DFT results

zinc-blende ZnS / PBEsol+D3(BJ) / total energy with respect to the P63mc structure: -0.76 meV/atom
Ba<sub>2</sub>MnP<sub>2</sub>O<sub>8</sub> (#12), -0.8% (001) biaxial strain / GAM / max. atomic spin moment m<sub>s</sub>: 4.536 Bohr magnetons
Pd<sub>6</sub>AuCu<sub>2</sub>Sn<sub>3</sub> (#47), -1.5% (010) biaxial strain / SevenNet-0 (machine-learned potential) / total energy per atom referenced to zero strain: 3.099 meV/atom / average in-plane stress (σ<sub>xx</sub> + σ<sub>yy</sub>)/2 (tensile > 0): -2.099 GPa
PbMn4Se2Te3 (I-4m2) / AM05 / total magnetic moment per atom: 2.0 μ_B/atom